{"formula": "TaMo3", "sg": "Immm, orthorhombic", "xc": "DFT (r2SCAN)", "mean Bader basin volume (Ta) [Å³]": 15.1, "mean Bader basin volume (Mo) [Å³]": 16.5}
{"formula": "MnNi4Pd", "sg": "F-43m, cubic", "xc": "DFT (r2SCAN)", "mean Bader basin volume (Mn) [Å³]": 11.0, "mean Bader basin volume (Ni) [Å³]": 11.2, "mean Bader basin volume (Pd) [Å³]": 16.2}
{"formula": "Ag2Zn2Ga", "sg": "P4/mbm", "xc": "DFT (r2SCAN)", "mean Bader basin volume (Ag) [Å³]": 18.4, "mean Bader basin volume (Zn) [Å³]": 14.3, "mean Bader basin volume (Ga) [Å³]": 19.8}
{"formula": "TlGaUBr6", "sg": "P-31c, trigonal", "xc": "r2SCAN+U", "mean Bader basin volume (Tl) [Å³]": 34.9, "mean Bader basin volume (Ga) [Å³]": 24.4, "mean Bader basin volume (U) [Å³]": 20.4, "mean Bader basin volume (Br) [Å³]": 42.5}
{"formula": "MnSbSe", "sg": "P21/c, monoclinic", "xc": "DFT (r2SCAN)", "mean Bader basin volume (Mn) [Å³]": 13.3, "mean Bader basin volume (Sb) [Å³]": 30.2, "mean Bader basin volume (Se) [Å³]": 28.2}
{"formula": "LaY6Sc", "sg": "P4/mmm", "xc": "DFT (r2SCAN)", "mean Bader basin volume (La) [Å³]": 37.8, "mean Bader basin volume (Y) [Å³]": 31.3, "mean Bader basin volume (Sc) [Å³]": 36.9}
{"formula": "C7H7ClN4", "sg": "P21/c, monoclinic", "xc": "r2SCAN+rVV10", "mean Bader basin volume (C) [Å³]": 9.3, "mean Bader basin volume (H) [Å³]": 4.9, "mean Bader basin volume (N) [Å³]": 16.3, "mean Bader basin volume (Cl) [Å³]": 36.1}
{"formula": "La2NiRu", "sg": "P21/m", "xc": "DFT (r2SCAN)", "mean Bader basin volume (La) [Å³]": 23.7, "mean Bader basin volume (Ni) [Å³]": 20.2, "mean Bader basin volume (Ru) [Å³]": 25.0}
{"formula": "CaLa2Cu3", "sg": "P4/mmm, tetragonal", "xc": "DFT (r2SCAN)", "mean Bader basin volume (Ca) [Å³]": 15.4, "mean Bader basin volume (La) [Å³]": 23.8, "mean Bader basin volume (Cu) [Å³]": 26.2}
{"formula": "Sr3Ga2N4", "sg": "C2/c, monoclinic", "xc": "DFT (r2SCAN)", "mean Bader basin volume (Sr) [Å³]": 17.1, "mean Bader basin volume (Ga) [Å³]": 10.2, "mean Bader basin volume (N) [Å³]": 17.3}
{"formula": "ThO2", "sg": "Fm-3m, cubic", "xc": "DFT (r2SCAN)", "mean Bader basin volume (Th) [Å³]": 17.2, "mean Bader basin volume (O) [Å³]": 13.4}
{"formula": "MgNi2Sb", "sg": "Fm-3m, cubic", "xc": "DFT (r2SCAN)", "mean Bader basin volume (Mg) [Å³]": 5.2, "mean Bader basin volume (Ni) [Å³]": 15.1, "mean Bader basin volume (Sb) [Å³]": 21.7}